At the B2GP-PLYP-D3(BJ)//ωB97X-D3(BJ) level, the gas-phase dissociative electron attachment e⁻ + HfF4(OMe2) → HfF3(OMe2) + F⁻ (remark: not checked against measurements) shows a minimum energy thermochemically required for the reaction at 0 K of 3.68 eV.
According to spin-polarized r2SCAN+rVV10 on geometries relaxed without spin, a short-circuited capacitor of tetragonal P4mm BaTiO₃(001) with Rh-terminated RhAl(001) electrodes (16 cation planes thick, ending in TiO2 below and BaO above, CsCl-type RhAl strained to fit the film, abrupt single-domain model, polarized toward the top interface, reached by spontaneous reversal from the opposite polarity) (remark: the same calculation in HSE06 missed its lab check; the electrode is strained by up to 5.7%) has a φBn at the interface where P points from the electrode into the film of 0.31 eV, an electron Schottky barrier height with polarization pointing toward the interface of 0.46 eV, a hole injection barrier at the electrode from which the polarization points away of 1.92 eV and a φBp at the interface where P points from the film into the electrode of 1.77 eV.
At the LAK on r2SCAN geometries level, an O atom (bonded to 3 In and 1 Ga; 3.78 Å from the defect) at an O vacancy (charge 0; the missing O was bonded to 3 In and 1 Zn; nearest metals In at 1.7 Å, In at 2.1 Å, Zn at 2.4 Å, In at 2.7 Å and Zn at 3.1 Å) in a-InGaZnO (In:Ga:Zn = 4:2:3) (remark: such values missed their lab check; a learned potential made the glass; it may ionize in a larger cell) shows a C_Q (e²qQ/h) of ¹⁷O of 2.84 MHz.
At the DFT (PBEsol) level, ZnO in the B4 (wurtzite) structure ((0001) film at 0% biaxial strain, lowest unconstrained path found for polarization reversal in 48 formula units) (remark: not checked against measurements) shows a ferroelectric switching barrier of 61.4 meV per formula unit.
At the r2SCAN ΔSCF level, an O atom (neighbours Zn at 1.92 Å (which has 5 O), Zn at 1.97 Å (4 O), In at 2.02 Å (5 O); 3.97 Å from the defect) at an O vacancy holding one H (charge -1; as H on metal; the missing O was bonded to 1 In, 1 Ga and 1 Zn; nearest metals Zn at 1.5 Å, Ga at 2.0 Å, In at 2.8 Å, In at 3.2 Å and Ga at 3.3 Å) in a-InGaZnO₄ obtained at a quenching rate of 270 K ps⁻¹ (remark: not checked against measurements; a learned potential made the glass; it may ionize in a larger cell; metals trap two of the electrons, and in HSE06 such forms are almost never as stable as charge +1; without the cell's charged background, about 0.2 eV higher per unit of positive charge) shows an O 1s chemical shift in binding energy, referenced to the average of all O sites in the defect-free film of -0.68 eV.
At the ωB97M-V/C-PCM//B3LYP-D4 level, the aqueous reaction of [In(OH)₃-NH₂]⁻, a cluster representing InN in basic solution, with OH⁻ to cleave the In-N bond (3 further explicit waters, etchant at 1 mol/L, hydrolysis) (remark: this method missed its lab check; continuum solvation is poor at so high a charge; includes the metal's uptake of water; the metal may hold too few waters) shows a Gibbs energy change ΔG for forming the prereaction complex from the separated reactants at 25 °C of -23.4 kJ/mol, a Gibbs free energy of activation for In–N bond cleavage at 25 °C relative to the separated reactants of -6.4 kJ/mol and a Gibbs energy ΔG of the post-reactive complex relative to the reactants at infinite separation (25 °C) of -19.7 kJ/mol.
At the rev-vdW-DF2 level, an ordered monolayer of the alcohol C12H26O (R-OH → RO* + ½ H2, R = dodecyl) on bare Mo(110) (4.77 molecules per nm², 1 per cell) shows a count of tail torsion angles in the gauche state of 0 per cell, an average number of bonds formed with the substrate of 3 per molecule and a mean d(O_mol–Mo_surf) of 2.21 angstrom.
According to ωB97M(2)//PBE0-D3(BJ), the gas-phase reaction Cr(CO)5(PF3) → Cr(CO)4(PF3) + CO (remark: this method missed its lab check) has a BDE_298 of 195.4 kJ/mol.
According to RPBE//rev-vdW-DF2, the reaction TiI₄* + Al* → TiI₃* + AlI* on Al-terminated Al₃Ti(110) has a reaction barrier referenced to the separately adsorbed reactants of 0.29 eV.
At the r2SCAN+rVV10 level, ZrO₂ (Pca2₁) doped with C at 6.25% of the cation sublattice (stress-free, one quasi-random Zr30C2O64 cell) (remark: not checked against measurements) shows an a lattice parameter of 5.265 angstrom, a b-axis lattice parameter of 5.072 angstrom and a lattice constant c of 5.082 angstrom.
According to r2SCAN+rVV10, the band of the wag of SiH2 bonded to two Si (mixed with the bend of SiH bonded to Cl and two Si; one mode per cell) at the reacting site before the step Cl* + H* → HCl(g) (with one atom from each of two neighbouring top atoms that aren't dimerised (SiH-Cl and SiH-H); each site atom also has an outer H) on otherwise H-terminated Si(001)-2×1 (2.4 nm² cell) has a harmonic frequency of 656 1/cm and a harmonic frequency with H replaced by D of 497 1/cm.
At the ωB97X-D3(BJ) level, the product complex of the gas-phase reaction Hf(CH3O)(MeCp)2(CH3) + HOSiH2OSiH2OH → Hf(OSiH2OSiH2OH)(MeCp)2(CH3) + CH3OH (singlet; second reactant: a molecular model of a pair of neighbouring silanols; surface modeled: silica) shows a Hf-O internuclear distance for the bond broken in going from reactants to products of 3.96 angstrom, a Mayer bond order for the hafnium–oxygen bond that undergoes cleavage in the reaction of 0.04, a H-O internuclear distance for the bond broken in going from reactants to products of 1.89 angstrom, a Mayer bond order for the hydrogen–oxygen bond that undergoes cleavage in the reaction of 0.07, a Hf–O distance (bond formed in the reaction) of 2.01 angstrom and a Mayer bond order of the Hf–O bond formed in the reaction of 0.77.
At the PBEsol at r2SCAN's lattice level, P on Si's site next to Sn on Si's site in α-quartz SiO2 (P3221) (charge +1, C1 symmetry, atom: the defect's P, with 4 O as neighbours) shows a highest single-atom vibrational wavenumber with all other atoms frozen of 757 1/cm.
According to r2SCAN meta-GGA, an O atom (bonded to 4 In; 3.09 Å from the defect) at interstitial H (charge +1; as a hydroxyl; nearest metals Zn at 2.4 Å, Zn at 2.5 Å, In at 2.6 Å, In at 2.7 Å and In at 2.9 Å) in amorphous In-Zn-O with In:Zn = 2:1 (remark: such values missed their lab check; a learned potential made the glass) has a C_Q (e²qQ/h) of ¹⁷O of -2.55 MHz and an asymmetry parameter of the nuclear quadrupole interaction of 0.41.
According to ωB97M-V/C-PCM//B3LYP-D4, the aqueous cleavage of the Ge-O bond of Ge(OH)3-OH by H2O2 (keeping its O-O bond) (3 further explicit waters, etchant at 1 mol/L, associative path) (remark: this method missed its lab check) has a maximum Gibbs energy rise from the reactants or any minimum to a later transition state at 25 °C of 69.0 kJ/mol and a log10 k (Eyring, per bond, k in s⁻¹, 25 °C, 1 M etchant) of 0.7.
According to RPBE on rescaled r2SCAN geometries, a pair of substitutional Mo and F atoms on the Cu sublattice of Cu (Fm3̄m) (108-site supercell) (remark: the same calculation in r2SCAN missed its lab check on indium's pairs in Cu and Ag) has a binding energy of the lowest-energy configuration found (positive = attractive) of 0.197 eV.